DFT results

Q: What does r²SCAN give for Cd2Zn2STe3 [Pmm2]?
A: The minimum optical phonon frequency ω_min at the Γ point (imaginary modes negative) is 35.49 cm⁻¹, the average κL at 300 K is 4.676 W/(m·K) and the average κL at 300 K (isotopically pure) is 4.768 W/(m·K).

Task: estimate the r²SCAN result for Cs2FBr [R-3m].
Answer: minimum optical phonon frequency ω_min at the Γ point (imaginary modes negative) 48.53 cm⁻¹

Q: What does rVV10 give for TiMo2Se6 [P3m1] ((0001) plane strained biaxially by -1%)?
A: The minimum optical phonon frequency ω_min at the Γ point (imaginary modes negative) is 20.00 cm⁻¹.

Q: What does r²SCAN give for CGe3Si [Imm2]?
A: The minimum optical phonon frequency ω_min at the Γ point (imaginary modes negative) is 72.25 cm⁻¹.

Q: What does rVV10 give for In4SSe3Te2 [R3m] (on the lattice of Sb4SSe3Te2)?
A: The minimum optical phonon frequency ω_min at the Γ point (imaginary modes negative) is -73.96 cm⁻¹.

Q: What does r²SCAN give for Be2SnGeP4 [I-4] ((001) plane strained biaxially by -0.5%)?
A: The minimum optical phonon frequency ω_min at the Γ point (imaginary modes negative) is 121.5 cm⁻¹.

Task: estimate the PET-OMAD-S (machine-learned potential) result for Mg2Zn3Al [R-3m] (+1.6% biaxial strain in the (0001) plane).
Answer: minimum optical phonon frequency ω_min at the Γ point (imaginary modes negative) 62.56 cm⁻¹

Q: What does r²SCAN give for CoNiGe4 [R-3m]?
A: The minimum optical phonon frequency ω_min at the Γ point (imaginary modes negative) is 77.78 cm⁻¹.

Q: What does DFT-LDA give for Ca2ZnO3 [P-3m1]?
A: The minimum optical phonon frequency ω_min at the Γ point (imaginary modes negative) is 105.1 cm⁻¹, the mean electronic dielectric constant ε∞ is 4.290, the polarization-averaged long-wavelength refractive index is 2.071 and the optical anisotropy Δn (ne − no) is -0.043.

Q: What does r²SCAN give for SrPdSb [P63/mmc]?
A: The minimum optical phonon frequency ω_min at the Γ point (imaginary modes negative) is 51.77 cm⁻¹.

Q: What does DFT-LDA give for Sc2GeSe [R-3m]?
A: The minimum optical phonon frequency ω_min at the Γ point (imaginary modes negative) is 163.0 cm⁻¹.

Experiment gives unstrained LiKSO4 (II, P63) a size of the birefringence of 0.0006 (at 546.1 nm). Experiment gives unstrained LiKSO4 (hexagonal, P63) a refractive index of 1.4723 (at 589 nm, in the basal plane).
Task: estimate the GGA-PBEsol result for LiKSO4 [I-4] (fixed LiAgSO4 cell).
Answer: minimum optical phonon frequency ω_min at the Γ point (imaginary modes negative) -84.62 cm⁻¹, mean electronic dielectric constant ε∞ 2.235, polarization-averaged long-wavelength refractive index 1.495 and optical anisotropy Δn (ne − no) -0.001

Q: What does PET-MAD-S 1.6 (machine-learned potential) give for Ta2Hf5 [I4/mmm]?
A: The minimum optical phonon frequency ω_min at the Γ point (imaginary modes negative) is 50.67 cm⁻¹.

Task: estimate the r²SCAN result for Lu2AsTe [R-3m].
Answer: minimum optical phonon frequency ω_min at the Γ point (imaginary modes negative) 96.69 cm⁻¹

Task: estimate the GGA-PBEsol result for VCrNi8 [P4/m] (-2.4% biaxial strain in the (001) plane).
Answer: minimum optical phonon frequency ω_min at the Γ point (imaginary modes negative) 177.6 cm⁻¹

Q: What does HSE give for PbSi3CGe3 [Pmm2]?
A: The minimum optical phonon frequency ω_min at the Γ point (imaginary modes negative) is 82.63 cm⁻¹.